Computed values

When substitutional Mn on the Si site in Si2N2O in #36 (lowest-energy structure taken separately for each charge) is calculated with DD-r²SCAN (remark: not checked against measurements), the relaxation volume (charge 0) is 3.9 Å³.